[B2GP-PLYP-D3(BJ)//ωB97X-D3(BJ)] the gas-phase dissociation Zr(OMe)4(NHMe2) → Zr(OMe)4 + HNMe2 (remark: not checked against measurements): bond cleavage energy at 0 K = 0.74 eV
[GGA-PBEsol] Σ3 (112)[1-10] symmetric tilt grain-boundary diffusion of the substitutional Ta–vacancy pair, vacancy on Ni sites, in CsCl-type NiAl (remark: not checked against measurements): point-defect segregation energy from bulk NiAl (negative if exothermic) = -0.91 eV
[r2SCAN+rVV10] wurtzite-phase Al0.67Sc0.33N(0001) layer between two molybdenum (110) contacts held at the same potential, 8 cation planes thick, ordered alloy with zigzag chains of the rarer cation, bcc Mo strained to fit the film, abrupt single-domain model, with Nb in place of the metal of the electrode's first plane at its top interface, polarized away from the top interface (remark: not checked against measurements): E⊥ in the film (normal to the film plane, negative if opposing P) = 4.5 MV/cm
[ωB97M-V/SMD//B3LYP-D4] aqueous-phase Si–F bond cleavage by H2O in a Si(SiH3)3–F cluster representing silicon after halogen etching, associative mechanism, in pure water, 2 extra water molecules treated explicitly (remark: this method missed its lab check): Gibbs free energy of the reactant complex relative to the separated reactants at 25 °C = 17.6 kJ/mol, G(TS1) − G(separated reactants) for Si–O formation at 25 °C = 71.9 kJ/mol, ΔG of the first intermediate (adduct) vs. separated reactants at 25 °C = 66.9 kJ/mol, ΔG of the second intermediate vs. separated reactants (adduct, 25 °C) = 78.9 kJ/mol, ΔG(separated reactants → TS3, 25 °C) for Si–F cleavage coupled with 2 H transfers = 81.7 kJ/mol, Gibbs energy ΔG of the post-reactive complex relative to the reactants at infinite separation (25 °C) = 32.9 kJ/mol
[HSE06 on r2SCAN geometries] amorphous In-Ga oxide (In:Ga = 1:1), Ga atom (bonded to 4 O; 3.43 Å from the defect) at an O vacancy (charge 0; the missing O was bonded to 3 In and 1 Ga; nearest metals In at 1.7 Å, In at 2.0 Å, In at 2.4 Å, Ga at 2.4 Å and Ga at 3.4 Å) (remark: such values missed their lab check; a learned potential made the glass): ⁷¹Ga NMR quadrupolar coupling parameter C_Q = 17.8 MHz
[transition-state theory with Eckart tunneling on ωB97M-V//ωB97X-D3(BJ)] the gas-phase ligand exchange RuCl4 + GeH4 → RuHCl3 + GeH3Cl (remark: not checked against measurements; a ground state's spin is unsure; spin-contaminated): log₁₀ of the rate coefficient in cm³ molecule⁻¹ s⁻¹ at 100 °C in the high-pressure limit = -22.8, log₁₀ of the rate coefficient in cm³ molecule⁻¹ s⁻¹ at 200 °C in the high-pressure limit = -20.7, log₁₀ of the rate coefficient in cm³ molecule⁻¹ s⁻¹ at 300 °C in the high-pressure limit = -19.2, log₁₀ of the rate coefficient in cm³ molecule⁻¹ s⁻¹ at 400 °C in the high-pressure limit = -18.2
[rev-vdW-DF2] Nb_3 cluster on uncovered β-Si3N4(0001), most favorable adsorption geometry found, cluster unreacted with the surface (remark: the same calculation in r2SCAN+rVV10 missed its lab check; a much lower form may have been missed; rests on an intact structure that is metastable against reacting with the surface; the surface is metastable, as it has a lower form): Eb/n relative to isolated adatoms (positive = attractive) = -0.37 eV
[RPBE//r2SCAN+rVV10] 4H-SiC(000-1) with one H on each top C atom, after adsorbing 1.0 HF per nm², removal of one surface atom as SiF(g), in-plane supercell area: 0.98 nm2 (remark: not checked against measurements; a rebuilt layer, which a real surface needn't reach; an upper bound; on the hexagonally stacked one of this polytype's two terraces): energy of removal at the most favourable site found, using surface ligands where any are needed = 8.19 eV
[rev-vdW-DF2] Si2Cl6 adsorbed on Co/Si-terminated CoSi(100) precovered with 3.4 CO per nm², 1.17 nm² cell: net Bader charge of the adsorbate = -0.52 e, adsorbate-induced work function change = 0.17 eV, wavenumber of the stiffest harmonic adsorbate mode = 565 cm-1
[HSE06 (partly with r2SCAN force constants) + T-matrix] wurtzite GaN in P63mc, point defect In_Ga, charge-neutral (remark: not checked against measurements): lowest resonant phonon-scattering frequency, sharp or broad, from the scattering phase shifts = 3.9 THz
[r2SCAN molecular dynamics] α-quartz SiO2(0001), initially bare and closed by siloxane bridges, with 3.5 HF per nm² added, recoil ejection of SiF(OH) from the surface, SiF(OH) launched outward along the surface normal with 19.79 eV, all its atoms at one velocity, 2 Si-O surface bonds, Si 2.08 Å below the highest atom, 1.44 nm² cell at 0 K, single run, the outgoing fragment being the kicked atoms with any ligands still hanging on, minus any that broke away: m_sph of the departing fragment at t = 184.09 fs = 0.00 μB
[r2SCAN+rVV10] a single Sb adatom on Al(110) (remark: not checked against measurements): adatom adsorption energy E_ads (gas-phase atom as zero, negative if bound) = -3.723 eV
[r2SCAN meta-GGA] a-Ga2O3, Ga atom (bonded to 4 O; 3.70 Å from the defect) at an O vacancy holding one H (charge +1; as H on metal; the missing O was bonded to 3 Ga; nearest metals Ga at 1.9 Å, Ga at 2.0 Å, Ga at 2.4 Å, Ga at 2.8 Å and Ga at 3.6 Å) (remark: not checked against measurements; a learned potential made the glass; without the cell's charged background, about 0.2 eV higher per unit of positive charge; with the core hole its sign may differ): initial-state Ga 1s core-level binding energy shift relative to the Ga average in the defect-free film = 0.39 eV, ΔEB(Ga 1s, initial state) with respect to the same site in the defect-free cell = 0.06 eV
[r2SCAN on HSE06 geometries] theta-Al2O3 in C2/m, vacancy of O next to interstitial H, charge 0, spin 1/2, on the O site with 3 Al at a mean 1.79 Å, about Cs symmetry, nucleus: H with 3 Al at 1.72 to 1.93 Å, part of the defect, 1.91 Å from the atom with the most spin (remark: this charge is never the stable one): isotropic ¹H HFCC a_iso = 144 MHz, T(¹H) (A∥ = A_iso + 2T) = 19.1 MHz, ∫(ρ↑ − ρ↓) dV over the atom's Voronoi cell = 0.189 electrons
[harmonic transition-state theory on optB88-vdW//rev-vdW-DF2] reaction SiHCl3* → SiHCl2* + Cl* on Si-terminated CoSi2(111) precovered with 1.8 PF3 per nm², periodic surface cell of 1.12 square nanometres (remark: the same calculation in rev-vdW-DF2 missed its lab check on clean surfaces' barriers): log10 of the rate constant of the forward reaction in s⁻¹ at 200 °C = -0.8, log10 of the rate constant of the forward reaction in s⁻¹ at 300 °C = 1.5, log10 of the rate constant of the forward reaction in s⁻¹ at 400 °C = 3.1, log10 of the reverse rate constant in s⁻¹ at 300 °C, per site at unit coverages = -2.3, log10(sr) at 300 °C, with sr the reactive sticking coefficient without blocking by the layer = -9.2
[rev-vdW-DF2//r2SCAN+rVV10] NH2/OH/NH-terminated a-Si2N2O (1.7, 3.4 and 3.4 groups/nm², respectively), etch step (*NH)2(*O)Si(OH) + HF(g) + H2O(g) → (*NH)2(*O)SiF + H2O(g) + H2O(g) (HF replacing OH, with H2O as the proton's relay), attack on the 1.62 Å bond of the Si with pre-reaction bonds to O (1.62, 1.66 Å) and N (1.70, 1.73 Å), in a cell of 1.18 nm² (remark: not checked against measurements; one patch of a glass that a learned potential made; one site of one small amorphous model; the surface is metastable, as it has a lower form): ΔE_ads of the co-adsorbed reactant pair (negative if favorable) = -1.58 eV